{"formula": "V_Si + 3 H near the SiO2/Si0.75Ge0.25(001) interface, Si0.75Ge0.25 strained to the Si lattice", "case": "located in Si0.75Ge0.25, interface 1 at a distance of 3.5 Å", "xc": "HISS", "remark": "one site in one model; the same calculation in HSE06 missed its lab check", "0/-1 trap level above the Si0.75Ge0.25 valence band edge [eV]": 0.84}
{"formula": "Si vacancy with added 2 H near the interface of pseudomorphic Si0.75Ge0.25 on Si(001)", "case": "located in Si0.75Ge0.25, interface 1 at a distance of 3.4 Å", "xc": "DFT-r2SCAN", "remark": "one site in one model; one charge is only metastable; the same calculation in HSE06 missed its lab check", "-1/-2 trap level above the Si0.75Ge0.25 valence band edge [eV]": 0.81}
{"formula": "H_i near the HfO2/SiO2/Si0.75Ge0.25(001) interface (Si0.75Ge0.25 strained to Si)", "case": "0.3 Å into the amorphous SiO2 from interface 4, the lower (001) face of Si0.75Ge0.25 against SiO2, bonded to 1 O at charge +1, bonded to 1 Si at charge -1", "xc": "DFT-HSE06", "remark": "one site in one model; not converged with the cell's size; its depth differs with its charge; this method missed its lab check", "+1/-1 trap level above the Si0.75Ge0.25 valence band edge [eV]": 0.16, "thermodynamic transition level (+1/-1), energy below the conduction band edge of Si0.75Ge0.25 [eV]": 0.75, "E(+1/-1) − E_V, with E_V of amorphous HfO2 [eV]": 3.67, "(+1/-1) charge transition level below the CBM of amorphous HfO2 [eV]": 1.88, "E(+1/-1) − E_V, with E_V of amorphous SiO2 [eV]": 4.24, "(+1/-1) charge transition level below the CBM of amorphous SiO2 [eV]": 3.23}